First-principles data

## AlEt3 adsorbed on bare CoSi2(111), ending in a Si-Co-Si trilayer, coverage 0.91 per nm², intact
rev-vdW-DF2 results
remark: at best metastable, as a reacted form is lower in r2SCAN+rVV10
length of the shortest adsorbate-to-surface Al-Co bond: 2.58 Å

## Al(Me-amd)(CH3) adsorbed on Al/Co-terminated CoAl(110), Me-amd: N,N'-dimethylacetamidinate
rev-vdW-DF2 results
d(Al_ads–Co_surf), shortest: 2.35 Å
nearest-neighbour distance from adsorbate Al to surface Al: 2.96 Å
d(N_ads–Co_surf), shortest: 2.18 Å
longest Al–C bond in the adsorbed species: 2.44 Å
longest Al–N bond in the adsorbed species: 2.03 Å
longest C–N bond in the adsorbed species: 1.47 Å

## Al(NMe2)3 adsorbed on bare Co(0001), not dissociated, surface concentration 0.68E14 cm-2
rev-vdW-DF2 results
length of the shortest adsorbate-to-surface Al-Co bond: 2.52 Å